4H-SiC (P63mc) doped with gallium to 1.0×10²¹ cm⁻³ (2.08% of the carbon sites), uncharged dopants in a regular array, each on a hexagonal site next to 4 silicon atoms, r2SCAN lattice as before doping, 3m symmetry at the dopant, SOC ignored | TASK on r2SCAN geometries (remark: not checked against measurements; another form is close in energy, and other methods may prefer it; the valence band edge is ill-defined) | calculated mean energy of the majority-spin Ga p level in the gap (above the valence band edge) 0.72 eV | calculated bottom of the majority-spin Ga p level in the gap (above the valence band edge) 0.62 eV | calculated top of the majority-spin Ga p level in the gap (above the valence band edge) 0.85 eV | electron filling of the majority-spin gallium p level in the bandgap 100 % | share on Ga of the majority-spin Ga p level in the gap 30 %
3C-SiC (F-43m) with Ga on 0.926% of the C sites (4.5×10²⁰ cm⁻³), periodic array of neutral dopants, at the undoped r2SCAN lattice, no spin-orbit coupling | TASK on r2SCAN geometries (remark: not checked against measurements) | calculated mean energy of the majority-spin Ga p level in the gap (above the valence band edge) 0.87 eV | calculated bottom of the majority-spin Ga p level in the gap (above the valence band edge) 0.82 eV | calculated top of the majority-spin Ga p level in the gap (above the valence band edge) 0.93 eV | electron filling of the majority-spin gallium p level in the bandgap 100 % | share on Ga of the majority-spin Ga p level in the gap 29 %